Calculated properties

Within r2SCAN+U, Ba2BiCoO5 (P21) is found to have a cell volume per atom of 16.9 Å³/atom.